[GGA-PBEsol] RbErS₂ (space group R3̄m), uniaxial strain ∥ [11̄00]: -1%: largest local spin magnetic moment μ_spin = 2.731 μ_B, strain energy per atom = -8.972 meV per atom, uniaxial tensile stress (negative in compression) = -0.172 GPa
[HSE06+D3(BJ)] WV₂S₂Se₄ (space group P3m1), AFM, alternating (112̄0) planes: largest local spin magnetic moment μ_spin = 0.699 μ_B
[AM05] BaOsF₆ (space group R3̄m), external pressure of 10 GPa: largest local spin magnetic moment μ_spin = 1.447 μ_B
[HSE] TaFeAgO₆ (space group P312), at the lattice parameters of TaRuAgO₆: largest local spin magnetic moment μ_spin = 3.184 μ_B